When an ordered monolayer of the carboxylic acid C9H18O2 (R-COOH → RCOO* + ½ H2, R = octyl) on bare Mo(110) (3.58 molecules per nm², 1 per cell) is calculated with r2SCAN+rVV10 on rev-vdW-DF2 geometries (remark: not checked against measurements), the bare-surface work function Φ0 is 4.76 eV.
When an ordered monolayer of the alcohol C8H18O (R-OH → RO* + ½ H2, R = octyl) on bare Ru(0001) (3.97 molecules per nm², 1 per cell) is calculated with optB88-vdW on rev-vdW-DF2 geometries (remark: not checked against measurements; noisy by about 0.05 eV), the bare-surface work function Φ0 is 5.32 eV.
When an ordered monolayer of the phosphonic acid C12H11O3P (R-PO(OH)2 → RPO3H* + ½ H2, R = biphenyl-4-yl) on bare Cu(111) (4.55 molecules per nm², 2 per cell) is calculated with optB88-vdW on rev-vdW-DF2 geometries (remark: not checked against measurements; noisy by about 0.05 eV), the bare-surface work function Φ0 is 5.09 eV.
We ran optB88-vdW on rev-vdW-DF2 geometries on an ordered monolayer of the carboxylic acid C13H26O2 (R-COOH → RCOO* + ½ H2, R = dodecyl) on bare Au(111) (5.49 molecules per nm², 2 per cell) (remark: not checked against measurements; noisy by about 0.05 eV; without the herringbone reconstruction) and found that its bare-surface work function Φ0 is 5.49 eV.
When an ordered monolayer of the amine C18H39N (R-NH2 → RNH2*, R = octadecyl) on bare W(110) (4.72 molecules per nm², 1 per cell) is calculated with optB88-vdW on rev-vdW-DF2 geometries (remark: not checked against measurements; noisy by about 0.05 eV), the bare-surface work function Φ0 is 5.07 eV.